Task: estimate the optB88-vdW//rev-vdW-DF2 result for Si-terminated PtSi(011) slab (axes b < a < c) carrying adsorbed SiF3CH3 (remark: the same calculation in rev-vdW-DF2 missed its lab check on binding energies).
Answer: ΔG of adsorption at 200 °C and a pressure of 10 Pa, harmonic adsorbate model 0.74 eV, ΔG of adsorption at 300 °C and a pressure of 10 Pa, harmonic adsorbate model 0.97 eV and ΔG of adsorption at 400 °C and a pressure of 10 Pa, harmonic adsorbate model 1.18 eV

Task: estimate the r2SCAN+rVV10 result for wurtzite AlN alloyed with In at 8.33% of the cation sites ((0001) film at -1% biaxial strain, one quasi-random Al44In4N48 cell, uniform polarization reversal through the layered hexagonal structure) (remark: not checked against measurements).
Answer: switching barrier Eb 554.3 meV per formula unit, E_reversed − E_initial (dopants fixed in place) 0.1 meV per formula unit and ferroelectric polarization Ps along c, half of the total reversal 2P_s 137.3 μC cm⁻²

Task: estimate the r²SCAN result for SiC (P6_3mc, hexagonal) (4H polytype, in compression along [0001], other stresses relaxed) (remark: past the first instability in r2SCAN).
Answer: compressive load per unit instantaneous area at 24% axial shortening 101.4 GPa, compressive load per unit instantaneous area at 26% axial shortening 102.3 GPa, compressive load per unit instantaneous area at 28% axial shortening 101.7 GPa and compressive load per unit instantaneous area at 30% axial shortening 100.5 GPa

Task: estimate the HSE06 on r2SCAN+rVV10 geometries result for antipolar orthorhombic (Pbca) Hf0.5Zr0.5O2 with Ce on 6.25% of the cation sites (stress-free, one quasi-random Hf15Zr15Ce2O64 cell) (remark: not checked against measurements).
Answer: calculated band-gap energy (counting any defect levels) 4.14 eV

Task: estimate the CCSD(T)//ωB97X-D3(BJ) result for HfCl(NH2)3 → HfCl(NH2)2 + NH2 (gas phase) (remark: not checked against measurements).
Answer: energy required to break the bond at T = 0 K 4.59 eV

Q: What does harmonic transition-state theory on r2SCAN+rVV10//rev-vdW-DF2 give for SiH2Cl2_ads → SiHCl2_ads + H_ads on silicon-terminated tetragonal WSi2(112) (remark: the same calculation in rev-vdW-DF2 missed its lab check on barriers)?
A: The log10 of the forward rate constant in s⁻¹ at 200 °C is 9.5, the log10 of the forward rate constant in s⁻¹ at 300 °C is 9.9, the log10 of the forward rate constant in s⁻¹ at 400 °C is 10.1, the log10 of the reverse reaction rate per site in s⁻¹ at unit coverages and 300 °C is -1.9 and the common logarithm of the reaction probability per molecule striking the surface from the gas at 300 °C is -2.7.

Q: What does LAK on r2SCAN geometries give for an O atom (bonded to 1 In and 2 Ga; 2.98 Å from the defect) at interstitial H (charge +1; as a hydroxyl; nearest metals Zn at 2.5 Å, In at 2.5 Å, Ga at 2.5 Å, Zn at 2.6 Å and In at 2.7 Å) in a-In–Ga–Zn–O with cation ratio In:Ga:Zn = 1:3:2 (remark: such values missed their lab check; a learned potential made the glass)?
A: The C_Q(¹⁷O) is 5.02 MHz.

Task: estimate the detailed balance with unit sticking on rev-vdW-DF2 result for adsorbed SiH2I2 on Si-terminated NiSi2(111) (remark: this method missed its lab check on binding energies).
Answer: log₁₀ of the desorption rate coefficient in s⁻¹ at 200 °C 11.7, log₁₀ of the desorption rate coefficient in s⁻¹ at 300 °C 12.5 and log₁₀ of the desorption rate coefficient in s⁻¹ at 400 °C 13.0

Task: estimate the r2SCAN ΔSCF on r2SCAN+rVV10 geometries result for a surface Ru atom (bonded to O and 9 Ru, and to Cl of the adsorbate; 1.1 Å below the adsorbate-free surface's top heavy atom; one of 2 alike) beside intact adsorbed MoCl5 on Ru(0001), with a quarter layer of O in hcp hollows (2×2) (coverage 0.99 per nm²) (remark: its lab check passed, but had no case like this; at best metastable, as a reacted form is lower).
Answer: EB(Ru 3d5/2) (EF = 0, calibrated to one experimental line) 280.16 eV, ΔEB(Ru 3d5/2) relative to the substrate line 0.16 eV, initial-state Ru 3d5/2 chemical shift referenced to the substrate signal 0.21 eV and ΔBE_final(Ru 3d5/2) vs. substrate peak -0.05 eV

Task: estimate the HSE06-D3(BJ) on r2SCAN+rVV10 geometries result for 4-layer WSe2 with AbA CaC BcB CbC stacking (sites lettered from the bottom, anions in capitals) (remark: not checked against measurements).
Answer: potential step ΔV (upper minus lower vacuum) 91.7 mV and OOP 2D polarization (positive when pointing up) 0.812 pC/m

Q: What does RPBE//rev-vdW-DF2 give for an adlayer of atomic Ni on Ni/Si-terminated NiSi(111) (1.16 nm² cell) (remark: not checked against measurements; the surface itself rearranges; lies above a mixture of thinner and denser layers in rev-vdW-DF2; may be far too high, as forms that rebuild the surface were set aside)?
A: The mean energy of formation per adsorbate from Ni(s) at 13.0 per nm² is -0.10 eV.

Task: estimate the PBE0-D3(BJ)/SMD//B3LYP-D4 with no outer waters result for the aqueous equilibrium [Mo(H2O)6]³⁺ + F⁻ ⇌ [MoF(H2O)5]²⁺ + H2O (remark: the same calculation in ωB97M-V/SMD missed its lab check; the method's mean absolute error on like measurements is 8.8 log units).
Answer: log K for binding at 25 °C 22.1